DFT results

Ti3Mo2Al in P4/mmm, (110) surface, 9.1 Å film
functional: HSE06
theoretical band gap: 0.00 eV